Computed values

When WS3 (Pm-3m) is calculated with GFN1-xTB (tight binding), the D(E) averaged from about 0.2 eV below to about 0.2 eV above E_F is 0.406 states/eV per atom, the mean Fermi velocity ⟨v_F⟩ is 2.751 10⁵ m/s and the energy per atom referenced to the P4/nmm structure is 23.10 meV atom⁻¹.
When Nb1 Si4 Ti2 Zr1 (Pm) is calculated with r2SCAN meta-GGA, the D(E) averaged from about 0.2 eV below to about 0.2 eV above E_F is 0.425 states/eV per atom.
We ran DFT-LDA on Li1 O2 Ti1 (R3̄m) and found that its D(E) averaged from about 0.2 eV below to about 0.2 eV above E_F is 0.491 states/eV per atom and its mean Fermi velocity ⟨v_F⟩ is 3.109 10⁵ m/s.
When Al4 Ni1 Pt3 (R3) (under biaxial strain of +0.5% in the (0001) plane) is calculated with rev-vdW-DF2, the D(E) averaged from about 0.2 eV below to about 0.2 eV above E_F is 0.190 states/eV per atom.
When Fe1 Ir1 Ni2 (Pmm2) (+1.5% strain along the [010] axis, no transverse cell relaxation) is calculated with DFT (PBE), the D(E) averaged from about 0.2 eV below to about 0.2 eV above E_F is 1.188 states/eV per atom, the spin polarisation near the Fermi level is -1.79 %, the max. atomic spin moment m_s is 2.890 Bohr magnetons, the strain energy is 2.416 meV atom⁻¹ and the uniaxial stress σ (positive in tension) is 4.502 GPa.
When In1 Pb1 S2 (P4/mmm) is calculated with AM05, the D(E) averaged from about 0.2 eV below to about 0.2 eV above E_F is 0.290 states/eV per atom and the mean Fermi velocity ⟨v_F⟩ is 6.238 10⁵ m/s.
We ran DFT (PBEsol) on CdCu3S4 (Amm2) and found that its D(E) averaged from about 0.2 eV below to about 0.2 eV above E_F is 0.788 states/eV per atom.
When Cu4 Mo1 Ti1 (F4̄3m) is calculated with DFT (PBEsol), the D(E) averaged from about 0.2 eV below to about 0.2 eV above E_F is 1.269 states/eV per atom, the spin polarisation near the Fermi level is 3.27 % and the max. atomic spin moment m_s is 0.246 Bohr magnetons.